PBEsol gives a neutral Mn vacancy (V_Mn) in tetragonal Ca1 Co1 Mn1 P2 (I-4m2, no. 119) (25-atom supercell) an electronic DOS in a window of about ±0.4 eV centered on the Fermi energy of 0.560 states/eV per atom.